At the r2SCAN with HSE06 band edges level, interstitial La (La_i) in LaO4V (P21/c, No. 14) shows a (3+/2+) level relative to the valence band maximum of 3.38 eV, a (3+/2+) level's depth below the conduction band minimum of 1.77 eV, a (2+/1+) level relative to the valence band maximum of 3.47 eV, a (2+/1+) level's depth below the conduction band minimum of 1.68 eV, a (1+/0) level relative to the valence band maximum of 3.79 eV and a (1+/0) level's depth below the conduction band minimum of 1.36 eV.
According to r2SCAN+rVV10 with HSE06 band edges, substitutional Sb on the Sn site (Sb_Sn) in CaF6Sn2 (P-1, No. 2) (site 2i at 0.49 0.24 0.13) (remark: further charges may be stable) has a (1+/1−) level relative to the valence band maximum of 3.10 eV, a (1+/1−) level's depth below the conduction band minimum of 1.20 eV, a (1−/3−) level relative to the valence band maximum of 3.11 eV and a (1−/3−) level's depth below the conduction band minimum of 1.19 eV.
At the r2SCAN+U level, CaCrF7Sr(100) surface (Pnma, No. 62) (terminated by F over CaF4) shows a Cr magnetic moment (topmost sites, within atomic spheres) of 2.28 Bohr magnetons.
At the HSE06 level, the C-Si pair (C_As–Si_Ga) in CuAu-type As2GaIn (an ordered alloy) (remark: C_As–Si_Ga(0) can rearrange into a lower defect; shallow levels aren't counted) shows an equilibrium charge state over the whole gap of 0 e.
At the r²SCAN level, the (101) surface of SrPdF4 (I4/mcm) (ending in F over Sr, from the bulk band edges) shows an electron affinity (EA) of 3.3 eV.
At the r2SCAN+rVV10 with HSE06 band edges level, substitutional F on the Te site (F_Te) in kesterite Ag2SnTe4Zn shows a (1+/1−) level relative to the valence band maximum of 0.37 eV and a (1+/1−) level's depth below the conduction band minimum of 0.51 eV.
At the r²SCAN level, La3O7Sb(100) surface (Cmcm, No. 63) (terminated by La over 3 O) shows a direction-averaged surface stress (tensile positive) of -0.1 N/m.
According to r²SCAN, FeMnSi(11-21) surface (P-62m, No. 189) (terminated by 2 Si over 2 Mn) has an electron work function of 4.7 eV.